Computed values

We ran HSE on Ga4AlP3NSb in Cm and found that its calculated bandgap energy is 0.0 eV.

When Cs3F2I in P-3m1 is calculated with r2SCAN+SOC, the calculated bandgap energy is 3.5 eV.

When TaGa2Al in I4/mmm is calculated with HSE, the calculated bandgap energy is 0.0 eV.

We ran HSE on NaCuAsO4 in I-4 and found that its calculated bandgap energy is 3.9 eV.

We ran DFT-LDA on Mg4PdIn in I422 and found that its calculated bandgap energy is 0.0 eV.

When Sr4BiTeSBr in I-4m2 is calculated with GGA-PBEsol, the calculated bandgap energy is 0.8 eV.

We ran HSE06+D3(BJ) on Zr3S3SeTe2 in P31m and found that its calculated bandgap energy is 0.4 eV.

We ran HSE on Ba2PtO4 in Pbam and found that its calculated bandgap energy is 2.3 eV.